{"compound": "AlBN2", "space_group": "Pmc21", "system": "Hg substituting for Al, 12.5% Hg", "method": "PBE+D3", "net spin magnetization integrated over the cell [μ_B]": 0.994, "largest on-site spin moment [μ_B]": 0.323}